First-principles data

formula  symmetry  system  theory  Nb-Al bond length (most elongated bond of this type) under a tensile strain of 0% [Å]  Nb-Al bond length (most elongated bond of this type) under a tensile strain of 1% [Å]  Nb-Al bond length (most elongated bond of this type) under a tensile strain of 2.5% [Å]  Nb-Al bond length (most elongated bond of this type) under a tensile strain of 5% [Å]  Nb-Al bond length (most elongated bond of this type) under a tensile strain of 7.5% [Å]  Nb-Al bond length (most elongated bond of this type) under a tensile strain of 10% [Å]
Nb-Al compound NbAl<sub>3</sub>  I4/mmm, #139  D022 structure, in tension along [100], other stresses relaxed  DFT-r2SCAN  2.875  2.887  2.906  2.940  2.976  3.013